Calculated properties

WGeSi (No. 107) / PET-OMAD-S (machine-learned potential) / formation energy per atom: -0.2 eV per atom
ordered Si0.5Ge0.5O2 (No. 216), superlattice, 1/1 stacking / GGA-PBEsol / atomic volume: 19 A^3/atom
Nb2Mo2W2IrPt (P1), 4 + 4 superlattice / DFT-LDA / atomic volume: 15 A^3/atom
CrSe2 (chromium diselenide), 2D form / rVV10 / length of lattice vector a: 3.483 Å / average nearest-neighbour interatomic distance: 2.511 Å / distance between the outermost atomic planes: 3.008 Å
Pt3Se4Te2, sheet, two layers, turned 180°, Se over Te / optB88-vdW (remark: doubtful) / DOS near E_F (about ±0.2 eV): 0.266 states/eV per atom
ordered GaSe0.5S0.5, 2D form, parallel bilayer, S-on-Se stacking / HSE06@PBE (remark: doubtful) / ionisation energy: 6.0 eV
Pb3CdTe2Se2 (No. 8), superlattice, 1/1 stacking / r²SCAN / average distance from Te to its 6 nearest neighbors: 3.191 Å / average distance from Se to its 6 nearest neighbors: 3.059 Å
SnS2 (tin disulfide), 2D form, parallel bilayer, S-on-Sn stacking / PBE+D3(BJ) / electron affinity: 5.4 eV
GaCBr, 2D form, parallel bilayer, Br-on-C stacking / PBE+D3(BJ)+SOC (remark: doubtful) / DOS near E_F (about ±0.2 eV): 0.135 states/eV per atom
WSeTe, 2D form, bilayer, one layer rotated by 180°, Se at the hollow site / DFT-LDA (remark: doubtful) / ionisation energy: 4.4 eV
LiCdB2 (No. 164), superlattice, 4/4 stacking / GGA-PBEsol / atomic volume: 12 A^3/atom
Al3Ga3P2As2Sb2 (No. 7), superlattice, 2/2 stacking / GGA-PBE (remark: doubtful: it includes the strain energy of another functional's geometry) / formation energy per atom: -0.3 eV per atom
TiMoSeS (No. 156) / GGA-PBE / elastic modulus C33: 304.5 GPa / elastic modulus C44: 132.2 GPa
MnFePtNi (No. 99) / SevenNet-l3i5 (machine-learned potential) / atomic volume: 12 A^3/atom
InGa2N3 (No. 44) / PBEsol+D3(BJ) / hole effective mass (harmonic mean over directions): 0.190 mₑ
Cs4PdPtC4 (P-3m1), 1 + 1 superlattice / PET-MAD-S 1.6 (machine-learned potential) / elastic modulus C44: 3.77 GPa / Poisson's ratio (Hill): 0.346
WTe2 (tungsten ditelluride), 2D form, bilayer, one layer rotated by 180°, Te at the hollow site / r2SCAN+rVV10 / interlayer binding energy of the bilayer: 0.290 J m-2
PtAg4 (R-3m) / LAK / DOS near E_F (about ±0.4 eV): 0.289 states/eV per atom
GaS (gallium(II) sulfide), 2D form, 180°-twisted bilayer, S-on-S stacking / PBE+D3(BJ) / length of lattice vector a: 3.584 Å / average nearest-neighbour interatomic distance: 2.341 Å / distance between the outermost atomic planes: 12.94 Å / distance between the centres of the two layers: 8.298 Å
InSe (indium monoselenide), 2D form, 180°-twisted bilayer, Se-on-In stacking / r2SCAN+rVV10 / interlayer binding energy of the bilayer: 0.234 J m-2
YbTlSSe (No. 160) / r²SCAN / atomic volume: 27 A^3/atom
LaLuGeI2, 2D form, 180°-twisted bilayer, I-on-Ge stacking / PBE+D3(BJ) (remark: doubtful) / electron affinity: 4.3 eV
Mo2W2S4Se3Te (No. 6), superlattice, 1/1 stacking / HSE06@PBE / calculated electronic band gap: 1.2 eV
MgCl2 (magnesium chloride), 2D form, 180°-twisted bilayer, Cl-on-Cl stacking / PBE+D4 / electron affinity: 2.3 eV